Calculated properties

The (100) surface of MoNb3CN2 in I4mm (t_film = 4.4 Å) was studied in PBEsol, where its electronic DOS in a window of about ±0.2 eV centered on the Fermi energy equals 0.551 states/eV per atom.
VTi4CN4 in Immm was studied in PBE, where its electronic DOS in a window of about ±0.2 eV centered on the Fermi energy equals 0.460 states/eV per atom.
A nanosheet of Nb2PdS6 in C2/m (1L nanosheet) was studied in rev-vdW-DF2, where its electronic DOS in a window of about ±0.2 eV centered on the Fermi energy equals 0.172 states/eV per atom.
The (11-20) surface of MoNaSO in R3m (t_film = 4.6 Å) was studied in r2SCAN+rVV10 (remark: doubtful: the cells may differ in a second way, such as a distortion that only some of them made, so their differences needn't come from the stated change), where its electronic DOS in a window of about ±0.2 eV centered on the Fermi energy equals 0.461 states/eV per atom.
Within r2SCAN+D4, the (100) surface of Al4Sr in I4/mmm (t_film = 13.2 Å) is found to have an electronic DOS in a window of about ±0.2 eV centered on the Fermi energy of 0.267 states/eV per atom.
Within r2SCAN, the (110) surface of B2 TiRu in Pm-3m (t_film = 17.2 Å) is found to have an electronic DOS in a window of about ±0.2 eV centered on the Fermi energy of 0.448 states/eV per atom.
Within PBEsol, the (11-20) surface of Ta2CAl in R-3m (t_film = 6.2 Å) is found to have an electronic DOS in a window of about ±0.2 eV centered on the Fermi energy of 0.524 states/eV per atom.
Within r2SCAN, the (100) surface of Ag2PrSi2 in I4/mmm (t_film = 4.2 Å) is found to have an electronic DOS in a window of about ±0.2 eV centered on the Fermi energy of 0.885 states/eV per atom, a spin polarisation near the Fermi level of 43.69 % and a highest spin magnetic moment among all atomic sites of 2.122 μ_B.
The (0001) surface of dhcp La in P63/mmc (15.2 Å film) was studied in PBE, where its electronic DOS in a window of about ±0.2 eV centered on the Fermi energy equals 1.700 states/eV per atom.
Within PBE, the (11-20) surface of NbTaC2 in P-6m2 (t_film = 9.0 Å) is found to have an electronic DOS in a window of about ±0.2 eV centered on the Fermi energy of 0.544 states/eV per atom.
Within r2SCAN, the (001) surface of S-phase Al2CuMg (t_film = 10.6 Å) is found to have an electronic DOS in a window of about ±0.2 eV centered on the Fermi energy of 0.388 states/eV per atom.
Within r2SCAN, the (101) surface of khatyrkite (CuAl2) (t_film = 7.5 Å) is found to have an electronic DOS in a window of about ±0.2 eV centered on the Fermi energy of 0.345 states/eV per atom.